Computed values

PBEsol ΔSCF on r2SCAN+rVV10 geometries gives a Si atom (in Cl4Si2; bonded to 3 Cl and Si) of the adsorbed product of the step O-H* + O-Si(SiCl3)Cl2* → (O)2Si(SiCl3)Cl* + HCl (earlier: Si2Cl6 binds at O-H and loses Cl as HCl; SiCl3 = trichlorosilyl) on amorphous SiO2 with 4.1 OH per nm² (coverage 0.69 per nm²) (remark: not checked against measurements; one small patch, and a learned potential made the glass; the surface is metastable, as it has a lower form; the product may have lower forms) a core-level Si 2p3/2 binding-energy shift (relative to Si bonded to 3 Cl and Si in gaseous Si2Cl6) of -0.79 eV.